First-principles data

crystal, system, theory, remark, stable charge with the Fermi level at the VBM of Si0.75Ge0.25 [e], stable charge with the Fermi level at the CBM of Si0.75Ge0.25 [e]
C on Si's site with added H near the interface of pseudomorphic Si0.75Ge0.25 on Si(001), "z = 3.4 Å into Si0.75Ge0.25, with z = 0 at interface 1", r2SCAN meta-GGA, one site in one model; shallow levels aren't counted, 0.00, -1
Si vacancy near the interface of HfO2/SiO2 on Si0.75Ge0.25(001) pseudomorphically strained to Si, "4.5 Å from interface 4 toward the Si0.75Ge0.25 bulk, bottom (001) Si0.75Ge0.25/SiO2 boundary, bonds to 1 Ge + 3 Si", HSE06 hybrid DFT, one site in one model; shallow levels aren't counted; includes a wider rearrangement of the stack, 0.00, -2
Si dangling bond (backed by three Si) with B in place of the Si near the interface of SiO2 on Si0.75Ge0.25(001) strained to Si, "z = 0.8 Å into Si0.75Ge0.25, with z = 0 at interface 2", HISS, one site in one model; shallow levels aren't counted, 0.00, -1